non-crystalline InGaZnO₄ formed by cooling at 270 kelvin per picosecond, Zn atom (bonded to 4 O; 3.69 Å from the defect) at an O vacancy (charge 0; the missing O was bonded to 2 In, 1 Ga and 1 Zn; nearest metals Ga at 1.5 Å, Zn at 2.2 Å, In at 2.3 Å, In at 2.8 Å and Ga at 3.3 Å) / r2SCAN (remark: such values missed their lab check; a learned potential made the glass) / ⁶⁷Zn NMR quadrupolar coupling parameter C_Q: 24.1 MHz / asymmetry parameter η of the electric field gradient tensor: 0.72
a-InGaZnO (In:Ga:Zn = 1:1:2), Zn atom (bonded to 3 O; to 4 O without the defect; 1.82 Å from the defect) at an O vacancy (charge 0; the missing O was bonded to 3 In and 1 Zn; nearest metals In at 1.8 Å, Zn at 1.8 Å, In at 2.2 Å, In at 2.9 Å and Zn at 3.7 Å) / LAK on r2SCAN geometries (remark: such values missed their lab check; a learned potential made the glass) / ⁶⁷Zn NMR quadrupolar coupling parameter C_Q: -15.8 MHz
a-InGaZnO (In:Ga:Zn = 1:1:4), Zn atom (bonded to 4 O at 1.97 to 2.00 Å), quenched sample no. 4, free of defects / HSE06 on r2SCAN geometries (remark: such values missed their lab check; a learned potential made the glass) / ⁶⁷Zn NMR quadrupolar coupling parameter C_Q: 22.8 MHz
amorphous In-Zn oxide (In:Zn = 1:2), Zn atom (bonded to 4 O; 3.73 Å from the defect) at an O vacancy (charge 0; the missing O was bonded to 2 In and 2 Zn; nearest metals In at 1.5 Å, Zn at 1.9 Å, In at 2.6 Å, Zn at 3.0 Å and Zn at 3.0 Å) / LAK on r2SCAN geometries (remark: such values missed their lab check; a learned potential made the glass) / ⁶⁷Zn NMR quadrupolar coupling parameter C_Q: 17.8 MHz
amorphous In-Ga-Zn oxide (In:Ga:Zn = 1:3:6), Zn atom (bonded to 4 O; 2.61 Å from the defect) at an O vacancy (charge +2; the missing O was bonded to 4 Zn; nearest metals Zn at 2.2 Å, Zn at 2.3 Å, Zn at 2.5 Å, Zn at 2.6 Å and Zn at 2.7 Å) / HSE06 on r2SCAN geometries (remark: such values missed their lab check; a learned potential made the glass) / ⁶⁷Zn NMR quadrupolar coupling parameter C_Q: 38.8 MHz
a-InGaZnO (In:Ga:Zn = 5:1:6), Zn atom (bonded to 4 O; 1.82 Å from the defect) at an O vacancy (charge +2; the missing O was bonded to 1 In and 3 Zn; nearest metals Zn at 1.8 Å, Zn at 2.4 Å, Zn at 2.5 Å, Zn at 2.9 Å and In at 3.2 Å) / r2SCAN (remark: such values missed their lab check; a learned potential made the glass) / ⁶⁷Zn NMR quadrupolar coupling parameter C_Q: 12.4 MHz / asymmetry parameter η of the electric field gradient tensor: 0.66
amorphous ternary oxide containing indium and zinc in a mole ratio of 1 to 3, Zn atom (bonded to 4 O; 2.87 Å from the defect) at interstitial H (charge -1; as H on metal; nearest metals Zn at 1.6 Å, Zn at 1.9 Å, In at 2.7 Å, Zn at 2.9 Å and Zn at 2.9 Å) / r2SCAN (remark: such values missed their lab check; a learned potential made the glass; usually not the lowest form at this charge; includes a lasting rearrangement of the glass) / ⁶⁷Zn NMR quadrupolar coupling parameter C_Q: 18.9 MHz / asymmetry parameter η of the electric field gradient tensor: 0.28